Simulation summary

Crystal, Case, Theory, Remark, Separation between the lead atom and each of its 3 nearest silicon atoms [Å], Force constant k of the Pb–Si stretch (3 nearest Si atoms) [eV/Å²], Pb–Si distance (4th nearest Si atom) [Å], Bond-stretching force constant k between Pb and its 4th closest Si atom [eV/Å²]
4H-silicon carbide, "point defect Pb_C, 4H, hexagonal carbon site, neutral charge state", HSE, "from a small supercell, whose images affect the defect strongly", 2.28, 18.8, 2.30, 17.2